wurtzite gallium(III) antimonide (P6_3mc) was studied in r²SCAN+rVV10, where its magnetization M equals 0.00 μ_B/atom.
Within r2SCAN, IrOF4 (P-3c1) (remark: the magnetic order is undecided) is found to have a magnetization M of 0.00 μ_B/atom.
TiTaB4 (Immm) was studied in r2SCAN, where its magnetization M equals 0.00 μ_B/atom.
YMoO3 (Pnma) was studied in r2SCAN, where its magnetization M equals 0.00 μ_B/atom.
Sr3SnOSe4 (Pna2_1) was studied in r2SCAN, where its magnetization M equals 0.00 μ_B/atom.
SrMnSi2O6 (I4/m) was studied in r²SCAN+U, where its magnetization M equals 0.00 μ_B/atom.
SrScCoRuAg (P3m1) was studied in r2SCAN (remark: the magnetic order is undecided), where its magnetization M equals 0.25 μ_B/atom.
Y2ZrO5 (yttrium zirconium oxide) (Pnma) was studied in r2SCAN, where its magnetization M equals 0.00 μ_B/atom.